Computed values

orthorhombic SiGe [Iba2]
functional: r2SCAN
remark: doubtful
energy of mixing from Si and Ge in the Ia-3 structure: 16.01 meV/atom